According to DFT-r2SCAN, the (100) surface of Ca5Pt2 [C2/c] (top layer Ca, then Pt) has a work function Φ of 2.65 eV.

At the DFT-HSE06 level, the (010) surface of La2TiVN5 [Cmc2_1] (top layer a half layer of N, then N, from the bulk band edges) shows an EA of 4.11 eV.